amorphous InGaZnO₄, O atom (bonded to 2 In, 1 Ga and 1 Zn; 3.77 Å from the defect) at an O vacancy holding one H (charge +1; as H on metal; the missing O was bonded to 1 In, 1 Ga and 1 Zn; nearest metals In at 1.9 Å, Ga at 2.3 Å, Zn at 2.4 Å, In at 2.8 Å and In at 3.4 Å) | DFT (r2SCAN) (remark: not checked against measurements; a learned potential made the glass; without the cell's charged background, about 0.2 eV higher per unit of positive charge; with the core hole its sign may differ) | initial-state O 1s binding-energy shift (relative to its element's mean in the defect-free film) 0.57 eV | initial-state O 1s binding-energy shift (relative to the same atom without the defect) 0.09 eV